DFT results

At the r2SCAN+rVV10 level, CF<sub>2</sub> on H-covered Co(0001) (θ_H = 1 ML, fcc hollows) (coverage 1.19 × 10¹⁴ cm⁻², molecular state) (remark: at best metastable, as a reacted form is lower in r2SCAN+rVV10) shows a net Bader charge on the adsorbate of -0.41 e, a work function change on adsorption of 0.29 eV and a magnitude of the adsorbate's Hirshfeld spin moment of 0.14 μB. At the rev-vdW-DF2 level, AlH(CH<sub>3</sub>)* on Al/Ir-terminated IrAl(110) precovered with 2.9 PF<sub>3</sub>/nm² (1.02 nm² surface supercell) (remark: a bond is so stretched that an adsorbate may be little more than its pieces) shows a net Bader charge on the adsorbate of 1.14 e, a work function change on adsorption of -0.33 eV and a highest harmonic wavenumber of the adsorbate of 3027 cm-1. According to r2SCAN+rVV10, SiH3(NMe2) adsorbed on AlN(0001), with three F for every four top Al atoms (coverage 1.00 per nm², intact) (remark: the slab has an unscreened polarization field; a bond of the surface opens) has a net Bader charge on the adsorbate of 0.07 e and a vacuum level shift on adsorption of -0.34 eV. According to rev-vdW-DF2, adsorbed MoBr on Mo(110) with preadsorbed Br at 6.2 atoms/nm² (1.12 nm² surface supercell) (remark: an adsorbed state may be short-lived) has a net Bader charge on the adsorbate of -0.14 e, a work function change on adsorption of 0.49 eV and a highest harmonic wavenumber of the adsorbate of 281 cm-1.